DFT results

Formula & Theory & Result \\
\hline
Ni$_2$Ga$_3$/InAlAs$_2$(001) & r²SCAN & interfacial energy 1.30 J m-2 \\
film of K(110) on TaN(11−20) (ε-TaN type) & r²SCAN+rVV10 & work of separation 1.02 J m-2; min(W$_{sep}$, 2γ_metal) 0.26 J m-2; wetting angle θ 0 degrees; equilibrium interface separation d$_{eq}$ 2.48 Å \\